Calculated properties

According to r²SCAN, Mg2Ni2Ga3 (C2/m) has a spectral position of the reflectivity minimum of 480 nm and a reflectance at the dip of 50 %.